GGA-PBEsol gives AlPd₂Ni₄Ti₅ (Imm2, #44) an enthalpy of formation of -0.48 eV atom⁻¹. r2SCAN+SOC predicts that Al₆Au₂Pd (Immm, #71) has an enthalpy of formation of -0.57 eV atom⁻¹. HSE gives Cu₄Pd₄Mn (I4/mmm, #139) (remark: doubtful: it includes the strain energy of another functional's geometry) an enthalpy of formation of -0.27 eV atom⁻¹. r²SCAN predicts that BiMg₅Ga₂ (I4/mmm, #139) has an enthalpy of formation of -0.06 eV atom⁻¹. SevenNet-0 (machine-learned potential) predicts that ordered Zr₀.₇₅Ti₀.₂₅Te₂ (R3̄m, #166) (remark: doubtful: it includes the strain energy of another functional's geometry) has an enthalpy of formation of -0.86 eV atom⁻¹. TM predicts that CoFeLaB₂ (I4̄m2, #119) (remark: doubtful: it includes the strain energy of another functional's geometry) has an enthalpy of formation of -0.40 eV atom⁻¹. GGA-PBEsol gives In₂AlCo₃Ir₃Hf₃ (Imm2, #44) an enthalpy of formation of -0.57 eV atom⁻¹. PET-OMat-S (machine-learned potential) gives Pb₄BaTe₄S (Immm, #71) an enthalpy of formation of -0.70 eV atom⁻¹. GGA-PBEsol predicts that SnAu₂SrS₄ (I222, #23) has an enthalpy of formation of -0.70 eV atom⁻¹. r²SCAN gives Co₂RhIrZr₄ (Amm2, #38) an enthalpy of formation of -0.56 eV atom⁻¹. MACE-MPA-0+D3(BJ) (machine-learned potential) gives Ti6InGaSe (F-43m) an enthalpy of formation of -0.29 eV atom⁻¹. rVV10 predicts that AlPS₄ (aluminum thiophosphate) (C2/m, #12) has an enthalpy of formation of -0.68 eV atom⁻¹.